[transition-state theory on r²SCAN+rVV10] a-HfO2 with a surface OH coverage of 6.7 per nm², tricarbonyl(1,3-cyclohexadiene)ruthenium adsorbed, surface cell area 1.19 nm², p = 10 Pa (remark: not checked against measurements; one patch of a glass that a learned potential made): log10 of the equilibrium fractional coverage by the intact molecule, ignoring reactions (250 °C) = -4.7
[HSE06 hybrid DFT] wurtzite ZnO in P63mc, He migration by the interstitial mechanism, path: the lowest for long-range travel along one line, charge 0 (remark: not checked against measurements): migration barrier = 0.91 eV, migration volume (positive if pressure raises the barrier) = 1.8 Å³, slope of the migration barrier with tensile biaxial strain in the (001) plane = -70 meV/%, slope of the migration barrier with tensile strain under uniaxial stress along [100] = -20 meV/%
[HSE06 on r²SCAN geometries] heavily tantalum-doped ZnO (P63mc, 2.78% of the zinc replaced, 1.2×10²¹ dopant atoms/cm³), non-SOC calculation, ordered array of charge-neutral dopants, undoped r2SCAN cell parameters, dopant point group 3m (remark: not checked against measurements; its carriers are neither clearly free nor bound): mean energy of the second-lowest Ta d level in the conduction band (above the valence band edge) = 5.56 eV, bottom of the second-lowest Ta d level in the conduction band (above the valence band edge) = 5.43 eV, top of the second-lowest Ta d level in the conduction band (above the valence band edge) = 5.78 eV, filling of the second-lowest Ta d level in the conduction band = 0.0 %, share on Ta of the second-lowest Ta d level in the conduction band = 35 %
[transition-state theory on r²SCAN+rVV10 (no better than guessing on published processes)] bare Mo(110) versus amorphous SiO2 with 4.1 OH per nm², initial uptake of MoCl5 after the inhibitor butylphosphonic acid (100 Pa; a layer with a one-molecule gap in each cell wherever it stays), precursor at 10 Pa (remark: this method missed its lab check on sticking probabilities; first steps on ideal surfaces, not a film's selectivity; one patch of a glass that a learned potential made; the slab has a lower form; this approach missed its lab check on selectivity): log10 of the uptake rate on Mo(110) over that on SiO2 (250 °C) = 0.9
[ωB97M(2)//PBE0-D3(BJ)] the gas-phase reaction GeH3I → GeH3 + I: bond dissociation enthalpy at 298 K = 278.2 kJ/mol
[rev-vdW-DF2] one sulfur atom incorporated on the nickel sublattice of NiSi at 4.0 Å below the Ni/Si-terminated (111) face, indexed with b < a < c: height of S above the clean surface's top atoms = -3.70 Å, displacement of S from the lattice site = 0.70 Å, distance from S to the nearest Ni = 2.22 Å, distance from S to the nearest Si = 2.23 Å, Bader charge of S = -1.31 e, largest displacement of a host atom = 0.40 Å
[r2SCAN meta-GGA] InGaZnO4 (amorphous), O atom (bonded to 2 In, 1 Ga and 1 Zn; 3.33 Å from the defect) at interstitial H (charge -1; as a hydroxyl; nearest metals Zn at 2.3 Å, Ga at 2.4 Å, Zn at 2.6 Å, Ga at 2.7 Å and Zn at 2.7 Å) (remark: such values missed their lab check; a learned potential made the glass; the structure isn't a minimum in HSE06; it may ionize in a larger cell; metals trap two of the electrons, and in HSE06 such forms are almost never as stable as charge +1; includes a lasting rearrangement of the glass; the sign means little, as η is near 1): quadrupole coupling C_Q of ¹⁷O = -2.58 MHz, field-gradient asymmetry η = 0.95
[ωB97M-V//ωB97X-D3(BJ)] dissociative ionization of gaseous SeO2Br into SeOBr + O⁺ + 2 e⁻ by electron impact (remark: not checked against measurements): thermochemical threshold energy at 0 K = 16.13 eV
[HSE06 at r²SCAN's lattice] diamond cubic Si in Fd-3m, Au on Si's site next to N on Si's site, charge -1, Cs symmetry, local vibrational mode: the 2nd highest of 2: harmonic wavenumber (64-site cell, one k-point) = 648 cm-1
[DD-r²SCAN] β-silicon nitride in No. 176, C_i, global-minimum configuration found for each charge state (remark: not checked against measurements): lowest principal value of the elastic dipole (positive if it expands the crystal) (charge -2, Fermi level at the valence band top) = -2.4 eV, middle principal value of the elastic dipole (positive if it expands the crystal) (charge -2, Fermi level at the valence band top) = 20.2 eV, highest principal value of the elastic dipole (positive if it expands the crystal) (charge -2, Fermi level at the valence band top) = 21.7 eV
[r2SCAN meta-GGA] a-InGaZnO (In:Ga:Zn = 10:1:1), O atom (bonded to 3 In; 1.75 Å from the defect) at an O vacancy (charge +2; the missing O was bonded to 3 In; nearest metals In at 1.7 Å, In at 2.3 Å, In at 2.4 Å, In at 3.1 Å and In at 3.3 Å) (remark: not checked against measurements; a learned potential made the glass; includes a lasting rearrangement of the glass; without the cell's charged background, about 0.2 eV higher per unit of positive charge; with the core hole its sign may differ): initial-state O 1s binding-energy shift (relative to its element's mean in the defect-free film) = -0.01 eV, initial-state O 1s binding-energy shift (relative to the same atom without the defect) = 0.38 eV
[r²SCAN-D4//ωB97X-D3(BJ)] polar dissociation of an isolated WCl5(AsH3) molecule to WCl4(AsH3)⁺ and Cl⁻ by electron impact (remark: not checked against measurements): thermochemical threshold energy at 0 K = 6.80 eV
[HSE06 hybrid DFT] interstitial oxygen in amorphous gallium zinc oxide (Ga:Zn = 2:1), site hosting a peroxide (O₂²⁻) unit at defect charge 0, one O lying 2.04 and 2.21 Å from two Ga atoms, the other 1.94 Å from Zn and 2.03 Å from Ga (remark: a learned potential made the glass; not checked against measurements, and a related check on crystals missed; a single hole may be bound too weakly; one site in one model): transition level below conduction band (0/-1) = 1.48 eV, transition level below conduction band (-1/-2) = 1.98 eV, transition level above valence band (0/-1) = 1.83 eV, transition level above valence band (-1/-2) = 1.32 eV
[DFT (PBEsol)] Rh2 Si1 in No. 62 (remark: not checked against measurements): ballistic conductance per area (across the (001) plane) = 0.586 ×10¹⁵ S/m², ballistic conductance per area (across the (100) plane) = 0.578 ×10¹⁵ S/m², ballistic conductance per area (across the (010) plane) = 0.521 ×10¹⁵ S/m², ballistic conductance per area (across the (110) plane) = 0.535 ×10¹⁵ S/m², ballistic conductance per area (across the (101) plane) = 0.593 ×10¹⁵ S/m², ballistic conductance per area (across the (011) plane) = 0.558 ×10¹⁵ S/m²
[HSE06 hybrid DFT] W-site Nb paired with a neighbouring Se vacancy in free-standing ML 2H-WSe2: most stable charge with Fermi level in mid gap = -1 e, highest stable charge = 0.00 e, lowest stable charge = -1 e
[RPBE on rescaled rev-vdW-DF2 geometries] Si-terminated Mo3Si(110) with one Si atom in the surface plane replaced by Ge (remark: the same calculation in rev-vdW-DF2 missed its lab check on pure metals): substitution energy (Ge taken from solid Ge, Si returned to solid Si) = 0.01 eV, segregation energy (from the like site 3.2 Å deep, negative if this site is favored) = -0.70 eV